Computed values

r²SCAN+rVV10 predicts that Ra2PCl (space group R-3m, no. 166) has a calculated least direct gap with spin-orbit coupling of 1.26 eV. r2SCAN gives La2Pt8B (space group Amm2) an electrons per atom (filled shells, B 2p) of 2.5 and a band centre from the Fermi level (filled shells, B 2p) of -4.34 eV. r2SCAN predicts that Pt5AlGe (space group P4/mmm, no. 123) has a states at the Fermi level per eV per atom of its element (Pt 5d) of 0.46, a states at the Fermi level per eV per atom of its element (Al 3p) of 0.093, a states at the Fermi level per eV per atom of its element (Ge 4s) of 0.017 and a states at the Fermi level per eV per atom of its element (Ge 4p) of 0.20. r2SCAN predicts that La2Rh4GeSi3 (space group P-4m2, no. 115) has a plasma frequency of 4.08 eV, a rms Fermi velocity of 4.47 ×10⁵ m/s, a resistivity times mean free path of 14.0 ×10⁻¹⁶ Ω m², a lowest plasma frequency of 2.01 eV, a highest plasma frequency of 4.79 eV and a resistivity times mean free path along best axis of 10.3 ×10⁻¹⁶ Ω m². r2SCAN gives SrScSn (space group P4/nmm, no. 129) a log moment slope with log volume of 0.18 and a hydrostatic bulk modulus of 41.6 GPa. r2SCAN predicts that Ni2PtAl3 (space group P-3m1, no. 164) has a volume of 12.7 Å³ per atom. r2SCAN gives Ho3Ir3Ga8 (space group Immm, no. 71) an elastic constant (C44) of 60.8 GPa, an elastic constant (C55) of 84.6 GPa and an elastic constant (C66) of 52.9 GPa. r2SCAN gives Pd5Cu2Ag5 (space group C2/m, no. 12) an interband ε2 (0.5 eV) of 22, an interband ε2 (0.75 eV) of 17, an interband ε2 (1 eV) of 23, an interband ε2 (1.25 eV) of 24, an interband ε2 (1.5 eV) of 20 and an interband ε2 (2 eV) of 15.